Computed values

hexagonal Ti2VC in P63/mmc by GGA-PBEsol → DOS near E_F (about ±0.2 eV) 1.086 states/eV per atom
monoclinic Co3Ag2Al in C2/m by PBEsol+SOC → DOS near E_F (about ±0.2 eV) 0.864 states/eV per atom, highest spin moment of any atom 1.698 μ_B, maximum absolute local orbital moment 0.089 μ_B